DFT results

Compound & Space group & System & Functional & Mean atomic volume [Å3/atom] \\
\hline
tetragonal Al1 B4 N5 & I-4 & under 2 GPa pressure & r²SCAN & 6.7 \\
trigonal F2 N2 O6 Zr1 & P-3m1 & - & r2SCAN+D3(BJ) & 11.8 \\
rhombohedral In4 S1 Se3 & R3m & +2% (0001) biaxial strain & LDA & 28.0 \\
trigonal Ge1 Si1 Ta1 & P3212 & - & LAK & 15.6 \\
LiAgGa2Se4 & I-4 & - & N12 & 23.8 \\
monoclinic Cd4 Hg2 S3 Se2 Te1 & C2 & under 6 GPa pressure & PET-MAD-S 1.6 (machine-learned potential) & 25.6 \\
cubic Ag1 La2 Si1 & Fm-3m & - & PET-OMAD-S (machine-learned potential) & 25.2 \\
Ta2NbWRu2 & Cmmm & - & HSE06 & 15.9 \\